DFT results

Fe2Pt3 in Fdd2, No. 43; r²SCAN; lattice constant a 9.355 Å; lattice constant b 13.03 Å; lattice constant c 4.749 Å
Ca2Ga2Al5 in P4/mmm, No. 123, Sn_Ga, 1-in-8 replacement; r²SCAN; lattice constant a 4.196 Å; lattice constant c 10.27 Å; mean distance from the doped site to its 5 nearest neighbours 2.757 Å; change in volume per atom 1.878 %
CuIn2AsTe2 in I-4m2; r²SCAN; lattice constant a 4.383 Å; lattice constant c 18.57 Å; density 5.803 g/cm³; mean distance to the nearest neighbour 2.620 Å; shortest distance between two atoms 2.584 Å
lanthanum aluminum germanide (LaAlGe), (110) slab, around 8 Å in thickness; PBEsol; lattice constant a 6.099 Å; lattice constant b 14.78 Å; mean distance to the nearest neighbour 2.688 Å; height between the outermost atoms 5.988 Å
Pt2Se3Te in Pm, No. 6; r²SCAN+D3(BJ); lattice constant a 8.395 Å; lattice constant b 3.816 Å; lattice constant c 8.429 Å; density 9.540 g/cm³; mean distance to the nearest neighbour 2.544 Å; β of the conventional cell 103.4 °
Cd5BeS3Te3 in Cm; r²SCAN; lattice constant a 16.09 Å; lattice constant b 4.301 Å; lattice constant c 9.954 Å; density 5.244 g/cm³; mean distance to the nearest neighbour 2.496 Å; β of the conventional cell 105.1 °
MgAg2Cu, (110) slab, around 11 Å in thickness; PBEsol; lattice constant a 4.448 Å; lattice constant b 6.291 Å; mean distance to the nearest neighbour 2.682 Å; height between the outermost atoms 9.227 Å
In3Al3N5P in Cm, No. 8, Ga_Al (site 2 of 3), 1-in-9 replacement; PBEsol; lattice constant a 12.87 Å; lattice constant b 3.380 Å; lattice constant c 8.254 Å; mean distance from the doped site to its 4 nearest neighbours 2.075 Å; change in volume per atom 0.447 %